First-principles data

Mg4HgSTe4 (R3m) was studied in r²SCAN+D4, where its volume per atom equals 31.4 Å³/atom.
Within DFT (PBEsol), HfTiMoPt (I4/mmm) is found to have a volume per atom of 16.5 Å³/atom.
Ti4InSnC2 (P-6m2) was studied in PET-MAD-S 1.6 (machine-learned potential), where its volume per atom equals 15.0 Å³/atom.
Within BEEF-vdW, PtPdAgGa (Cmm2) is found to have a volume per atom of 16.1 Å³/atom.